Calculated properties

Formula, Space group, System, Method, Remark, Result
NiFe(110) surface, #141, 9.9-Å-thick slab, r²SCAN, -, surface energy σ 2.44 J/m2
Cu8In(100) surface, #139, 3.9-Å-thick slab, r²SCAN, -, electronic DOS in a window of about ±0.2 eV centered on the Fermi energy 0.331 states/eV per atom
Mg2SiO4, #36, "C atom occupying an O lattice site (C(O)) (site 1 of 4), substitution level 1/24", HSE06, -, substitution energy 8.52 eV
Ba2Sc2O5, Pbam, "Cs substituting for Ba, 1 in 8", PBEsol, -, substitution energy 4.49 eV
SrInBF6, #1, "free-standing 2D crystal, 2L", HSE06, doubtful, valence band maximum below the vacuum level 7.69 eV
In4Fe3RuGa4, #44, -, r²SCAN, -, magnetic moment 0.50 Bohr magnetons per atom
Ba3Sr2Pt, -, "thin film exposing the (100) face, thickness t ≈ 9 Å (ordered-cell indices)", HSE06, -, calculated E_gap 0.00 eV
Cr, Im-3m, "Lu substituting for Cr, 1 in 32", HSEsol, -, electronic DOS in a window of about ±0.4 eV centered on the Fermi energy 0.414 states/eV per atom
Pt5SnSb, #123, "In atom occupying a Sb lattice site (In(Sb)), substitution level 1/4", WC, -, electronic DOS in a window of about ±0.4 eV centered on the Fermi energy 0.325 states/eV per atom
SbAsSe4, #8, -, r2SCAN+D3(BJ), -, electron effective mass m* 0.30 m_e
RhIn2, Fm-3m, -, r2SCAN+SOC, -, formation energy from the elements -0.40 eV atom⁻¹
La2Zr3Zn2(11-20) surface, #160, 5.1-Å-thick slab, vdW-DF-cx, doubtful: it includes the strain energy of another functional's geometry, surface energy σ 1.46 J/m2
Zr5Ir3, #193, "Rh atom occupying an Ir lattice site (Rh(Ir)), substitution level 1/12", r2SCAN+rVV10, -, electronic DOS in a window of about ±0.4 eV centered on the Fermi energy 0.808 states/eV per atom
ZnGa2GeO6, #164, "N atom occupying an O lattice site (N(O)) (next to 3 Ga), substitution level 1/24", PBE0, doubtful, calculated maximum gap around the Fermi energy 1.730 eV
La2Pt3PdSn2(11-20) surface, #156, 4.6-Å-thick slab, r²SCAN, -, average nearest-neighbor distance ⟨d_NN⟩ 2.693 Å; vertical distance between the film's topmost and bottommost nuclei 2.542 Å; shortest interatomic contact 2.645 Å
stannite Ag2CdSnSe4, -, "P atom occupying a Se lattice site (P(Se)), substitution level 1/20", r²SCAN, -, substitution energy 1.38 eV
BaCaAs2, #187, -, PBEsol, -, V/N 30.4 Å3/atom
Hf2SnSSe5, #8, "P atom occupying a Se lattice site (P(Se)) (site 3 of 3), substitution level 1/30", r2SCAN+D3(BJ), -, substitution energy 2.29 eV
CaMnIrGe2, I-4m2, "(100) surface, 8.0 Å film", v2-sregTM, -, work function 3.78 eV
MnPdNiAu, #119, "Li atom occupying a Ni lattice site (Li(Ni)), substitution level 1/8", r2SCAN+rVV10, doubtful, electronic DOS in a window of about ±0.4 eV centered on the Fermi energy 0.625 states/eV per atom; spin polarization near the Fermi level -6.55 %; net magnetic moment of the simulation cell (spin only) 0.952 Bohr magnetons; highest spin magnetic moment among all atomic sites 4.192 Bohr magnetons
Li2RaGeSe4(100) surface, #121, 7.0-Å-thick slab, N12-SX, -, calculated E_g (direct) 3.088 eV
Li4SrAs2(11-20) surface, #166, 8.7-Å-thick slab, SCAN, doubtful: it includes the strain energy of another functional's geometry, surface energy σ 0.82 J/m2
YCuO3(100) surface, #62, 9.3-Å-thick slab, r²SCAN, -, valence band maximum below the vacuum level 6.07 eV
Ru2IrO6, -, "thin film exposing the (0001) face, around 8 Å thick, {111} surface in the parent cubic setting, substitutional Se on the outermost O sites", PBEsol, -, work function 5.18 eV
Ba3In5, P63/mmc, "neutral Ba vacancy (14-fold site), 32-atom cell", PBEsol, -, electronic DOS in a window of about ±0.4 eV centered on the Fermi energy 0.578 states/eV per atom
UCo(110) surface, #199, 4.4-Å-thick slab, SOGGA, -, highest spin magnetic moment among all atomic sites 1.136 Bohr magnetons
Ba4GeTeI2, #10, -, SevenNet-l3i5 (machine-learned potential), -, formation energy from the elements -1.43 eV atom⁻¹
CaPtGe, P-62m, "(10-10) surface, 12.1 Å film", HSE06, -, electronic DOS in a window of about ±0.2 eV centered on the Fermi energy 0.347 states/eV per atom
Ni, Fm-3m, "Hf substituting for Ni, 1 in 27", LDA, doubtful, net magnetic moment of the simulation cell (spin only) 12.04 Bohr magnetons
Ti3Mo2Co, #123, -, PBEsol, -, V/N 14.4 Å3/atom
La2SnI2, #166, "Bi atom occupying a La lattice site (Bi(La)), substitution level 1/14", DD-r2SCANH, -, calculated maximum gap around the Fermi energy 0.874 eV; calculated HOMO-LUMO gap 0.874 eV
VNi, P4/nmm, "(101) surface, 10.3 Å film", LDA, -, work function 4.98 eV